Simulation summary

When the transition state of the gas-phase protolysis Sn(CH3O)3Cl + CH3OH → Sn(CH3O)4 + HCl (singlet path) is calculated with ωB97X-D3(BJ), the Sn-Cl distance (breaking bond) is 3.11 Å, the Sn-Cl Mayer bond order (breaking bond) is 0.25, the H-O distance (breaking bond) is 1.35 Å, the H-O Mayer bond order (breaking bond) is 0.26, the Sn-O distance (forming bond) is 2.00 Å and the Sn-O Mayer bond order (forming bond) is 0.69.